First-principles data

K2LiMnAs2 (Ibam) by r2SCAN+rVV10 → shortest Mn–As bond length 2.52 Å, shortest Li–As bond length 2.68 Å, shortest K–Li bond length 3.34 Å
C6N3S2F8 (P-1, #2) by r2SCAN+rVV10 → shortest C–N bond length 1.15 Å, shortest C–F bond length 1.34 Å, shortest N–S bond length 1.63 Å
Sc4RhIn (F-43m, #216) by DFT-r2SCAN → shortest Sc–Rh bond length 2.64 Å, shortest Sc–In bond length 3.00 Å
C9H14CdKN3O10 (P-1, #2) by r2SCAN+rVV10 → shortest O–H bond length 0.97 Å, shortest C–H bond length 1.09 Å, shortest C–O bond length 1.22 Å, shortest C–N bond length 1.35 Å, shortest Cd–N bond length 2.23 Å, shortest K–O bond length 2.60 Å
ordered Rb0.25K0.75I (P2/c, #13) by r2SCAN+rVV10 → shortest K–I bond length 3.47 Å, shortest Rb–I bond length 3.60 Å
SnGe2F6 (C2/c, #15) by r2SCAN+rVV10 → shortest Ge–F bond length 1.83 Å, shortest Sn–F bond length 2.18 Å
Cs3MnZr7Cl20 (R-3c) by r2SCAN+rVV10 → shortest Zr–Cl bond length 2.37 Å, shortest Mn–Zr bond length 2.41 Å, shortest Cs–Cl bond length 3.55 Å
RbEuBr3 (I4/mcm, #140) by r2SCAN+rVV10 → shortest Eu–Br bond length 2.96 Å, shortest Rb–Br bond length 3.53 Å
Pd5PtAg4 (P4/mmm, #123) by DFT-r2SCAN → shortest Pd–Pt bond length 2.77 Å, closest Ag–Ag contact distance 2.81 Å, closest Pd–Pd contact distance 2.81 Å
Rb2CaSn2S4 (C2/m) by r2SCAN+rVV10 → shortest Sn–S bond length 2.49 Å, shortest Ca–S bond length 2.81 Å, shortest Rb–S bond length 3.21 Å
(H3O)Fe(H5O2)F5·2H2O (Pc, #7) by r2SCAN+U+rVV10 → shortest O–H bond length 0.98 Å, shortest H–F bond length 1.52 Å, shortest Fe–F bond length 1.91 Å
Ni2RhB (Cmcm, #63) by DFT-r2SCAN → shortest Ni–B bond length 2.03 Å, shortest Rh–B bond length 2.16 Å
MgMn2(PO4)2F2 (P-1, #2) by r2SCAN+U → shortest P–O bond length 1.51 Å, shortest Mn–O bond length 1.91 Å, shortest Mg–F bond length 1.94 Å
Zr4Au2In5 (P2/m) by DFT-r2SCAN → closest Au–Au contact distance 2.79 Å, shortest Au–In bond length 2.84 Å, shortest Zr–Au bond length 2.94 Å, closest In–In contact distance 2.95 Å
Nb5In (P4/mmm, #123) by DFT-r2SCAN → closest Nb–Nb contact distance 2.82 Å, shortest Nb–In bond length 2.96 Å
Ba4Pd2Ag (Cm, #8) by DFT-r2SCAN → shortest Pd–Ag bond length 3.03 Å, closest Pd–Pd contact distance 3.13 Å, shortest Ba–Pd bond length 3.19 Å, shortest Ba–Ag bond length 3.33 Å
Na2OsF6 (P-31m, #162) by DFT-r2SCAN → shortest Os–F bond length 1.95 Å, shortest Na–F bond length 2.28 Å
C2H14F2Fe2N2O10S2 (P-1, #2) by r2SCAN+U+rVV10 → shortest H–O bond length 0.97 Å, shortest N–H bond length 1.03 Å, shortest H–C bond length 1.09 Å, shortest O–S bond length 1.47 Å, shortest Fe–F bond length 1.95 Å
Ca6PdZn5 (Cmmm, #65) by DFT-r2SCAN → shortest Ca–Pd bond length 3.09 Å, shortest Ca–Zn bond length 3.10 Å
CsNpSnSe3 (P21/m, #11) by r2SCAN+rVV10 → shortest Sn–Se bond length 2.63 Å, shortest Np–Se bond length 2.90 Å, shortest Cs–Se bond length 3.59 Å
Cu2AgAu4 (Pbam, #55) by DFT-r2SCAN → shortest Cu–Au bond length 2.63 Å, shortest Cu–Ag bond length 2.73 Å
Ba3SrCo4O12 (Pm) by r2SCAN+U → shortest Co–O bond length 1.86 Å, shortest Ba–O bond length 2.68 Å, shortest Sr–O bond length 2.70 Å
Mg8Ni2Pd (C2/m, #12) by DFT-r2SCAN → shortest Mg–Ni bond length 2.62 Å, shortest Mg–Pd bond length 2.71 Å
Cs3SbS4·H2O (P21/c, #14) by r2SCAN+rVV10 → shortest O–H bond length 0.99 Å, shortest H–S bond length 2.18 Å, shortest Sb–S bond length 2.33 Å, shortest Cs–O bond length 3.21 Å
CaReO4Cl (C2/m) by DFT-r2SCAN → shortest Re–O bond length 1.72 Å, shortest Ca–O bond length 2.36 Å, shortest Ca–Cl bond length 2.67 Å
Cs3MoS4 (Pnma, #62) by r2SCAN+rVV10 → shortest Mo–S bond length 2.23 Å, shortest Cs–S bond length 3.42 Å
ordered Hf0.25Ti0.75 (Pmmn, #59) by DFT-r2SCAN → closest Ti–Ti contact distance 2.90 Å, shortest Hf–Ti bond length 2.97 Å
ErNi4Au (F-43m, #216) by DFT-r2SCAN → closest Ni–Ni contact distance 2.42 Å, shortest Er–Ni bond length 2.85 Å, shortest Ni–Au bond length 2.85 Å
Nb3V3Sb2 (Pmm2) by DFT-r2SCAN → closest V–V contact distance 2.51 Å, shortest Nb–V bond length 2.54 Å, closest Nb–Nb contact distance 2.58 Å, shortest V–Sb bond length 2.83 Å
Co2NpCl8 (C2/c, #15) by r2SCAN+U+rVV10 → shortest Co–Cl bond length 2.42 Å, shortest Np–Cl bond length 2.63 Å
BaPd2PtIn4 (R-3m, #166) by DFT-r2SCAN → shortest Pd–In bond length 2.80 Å, shortest Pt–In bond length 2.82 Å, shortest Ba–In bond length 3.53 Å
LiCr2AsO6 (R3, #146) by r2SCAN+U → shortest As–O bond length 1.81 Å, shortest Li–O bond length 1.93 Å, shortest Cr–O bond length 1.96 Å